DFT results

[TPSSh] Ga2In4P3As3 (space group P-4m2): volume = 25 Å³/atom